Mg2RuAl (P63/mmc) by rSCAN (remark: doubtful: it includes the strain energy of another functional's geometry) -> formation enthalpy -0.24 eV atom⁻¹